Calculated properties

- Ba4Ti3O10 (Fmm2), Nb on the Ti site (NbTi), at (0, 0, 0.49), Wyckoff 4a: HSE06 hybrid DFT (remark: further charges may be stable) (0/1+) CTL above the VBM 3.56 eV, (0/1+) CTL below the CBM 0.28 eV
- MnIrSi(100) surface (Pnma), terminated by Mn over Ir: r2SCAN meta-GGA direction-averaged surface stress (tensile positive) -0.4 N/m
- KHC2O4 (P21/c), (10-2) surface, ending in O over C, from the bulk band edges: HSE06 hybrid DFT valence band maximum below the vacuum level 7.5 eV
- β-barium hexafluorozirconate(110) surface, terminated by 2 F over F: r2SCAN meta-GGA surface formation energy 0.4 J/m2
- ZnO1−xTex (x = 0.067) (F-43m), random alloy: HSE06 hybrid DFT calculated E_gap 1.1 eV
- C12H10Eu2O16(1-10) surface (P-1), terminated by H over a half layer of O and H, from the bulk band edges: HSE06 hybrid DFT valence band maximum below the vacuum level 7.9 eV
- SrPd2As2(101) surface (I4/mmm), terminated by a half layer of Sr over Pd: r2SCAN meta-GGA surface formation energy 0.8 J/m2
- MgP2O6 (magnesium metaphosphate) (C2/c), (110) surface plane, terminated by O over MgO: r2SCAN meta-GGA calculated energy gap at the surface 6.35 eV
- bixbyite yttrium oxide, Va_O migration, q=+2: HSE06 hybrid DFT (remark: not checked against measurements) activation barrier for one jump of 3.12 Å (third-shortest jump length) 0.61 eV
- MgZnSn2As4 (I-4), vacant Zn site (VZn), in the growth regime where the defect forms most readily: r2SCAN+rVV10 with HSE06 band edges (remark: further charges may be stable) defect formation energy ΔH_D,q (q = 0, E_F = E_V) 1.94 eV, defect formation energy ΔH_D,q (q = -2, E_F = E_V) 2.59 eV
- Ba3Al2F12 (Pnnm), vacant F site (VF), 4g (0.04, 0.86, 0), in the defect's most favourable growth limit: r2SCAN with HSE06 band edges midgap formation energy -1.19 eV
- MnGaSe3(102) surface (Pnma), terminated by Se over Se: r2SCAN meta-GGA Δz of surface Se (positive away from the slab center) -0.11 Å
- Sc6TeO12 (R-3), self-trapped hole: r2SCAN meta-GGA polaron self-trapping energy 0.67 eV, E_t − E_v 1.92 eV, distortion energy E_dist 1.25 eV
- alpha-gallium phosphate (P3121): r2SCAN meta-GGA convex hull distance ΔE_hull 0.0 meV/atom, cohesive energy of the solid 5.24 eV atom⁻¹, mass per unit volume 3.55 g/cm³; vs measured: density 3570 kg/m³
- Ba4AgAu (C2/c): r2SCAN+rVV10 d_interlayer (bulk) 9.30 Å, shortest interlayer contact distance d_min 4.66 Å
- MoFe2P12 (Pbcn), S on the P site (SP), Wyckoff position 8d at (0.2, 0.03, 0.5): HSE06 hybrid DFT (remark: further charges may be stable) (0/1+) CTL above the VBM 0.62 eV, (0/1+) CTL below the CBM 0.01 eV
- Dy2CdS4(110) surface (Fd-3m), terminated by a half layer of Dy over S, from the bulk band edges: r2SCAN+rVV10 (remark: 4f levels left out) electron affinity χ 4.1 eV
- HgCdSe2 (I-42d), (101) surface, ending in half a plane of Se over Hg, Se and Cd, from the bulk band edges: HSE06 hybrid DFT valence band maximum below the vacuum level 6.2 eV
- Mg2GeSiN4 (Pmn21), vacant Si site (VSi): r2SCAN with HSE06 band edges (remark: further charges may be stable) no-phonon line energy for electron trapping by the defect in charge state +1 2.13 eV, Franck–Condon shift for electron capture at charge +1 1.22 eV, vertical emission energy for radiative electron capture by the +1 state 0.91 eV, emission bandwidth at room temperature for electron capture by a center of charge +1 0.69 eV
- alpha-silicon nitride, Cr on the Si site (CrSi), 6c site (0.08, 0.51, 0), most favorable growth conditions for this defect: r2SCAN with HSE06 band edges defect formation energy ΔH_D,q (q = -4, E_F = E_V) 22.79 eV
- CuScHfSe4 (Imma), Sc-on-Cu antisite (ScCu): HSE06 hybrid DFT (remark: further charges may be stable) (1+/2+) CTL above the VBM 0.57 eV, (1+/2+) CTL below the CBM 0.02 eV, (0/1+) CTL above the VBM 0.59 eV, (0/1+) CTL below the CBM 0.00 eV
- Mg6Sn2Ge (Immm), (001) surface, ending in half a plane of Mg2Ge over Mg2Sn: r2SCAN meta-GGA direction-averaged surface stress (tensile positive) 0.2 N/m
- Sr2YInS5(100) surface (Cmc21), terminated by a half layer of Sr2YInS5 over Sr2YInS5, from the bulk band edges: HSE06 hybrid DFT electron affinity χ 2.9 eV
- Zn2MoO4(TeO3) (P21), N on the O site (NO), 2a site (0.5, 0.11, 0.73), most favorable growth conditions for the defect: r2SCAN with HSE06 band edges midgap formation energy 3.37 eV